| Compound | Symmetry | System | Functional | Remark | Carbon-13 contact hyperfine coupling [MHz] | ¹³C anisotropic hyperfine parameter b (A∥ = a + 2b) [MHz] | ∫(ρ↑ − ρ↓) dV over the atom's Voronoi cell [electrons] | Integrated s spin density inside the atomic PAW sphere [electrons] | Np↑ − Np↓ in the atom's PAW sphere [electrons] |
|---|---|---|---|---|---|---|---|---|---|
| 4H-SiC | P63mc | vacancy of Si next to interstitial H, 4H polytype, charge 0, spin 3/2, on the hexagonal site of Si, about C3v symmetry, nucleus: C with 4 Si at 1.88 to 1.89 Å, 2.91 Å from the atom with the most spin, mean of 3 alike | HSE06 hybrid DFT | a state with opposed spins is lower; not HSE06's ground state | 5.67 | 1.59 | 0.042 | 0.003 | 0.024 |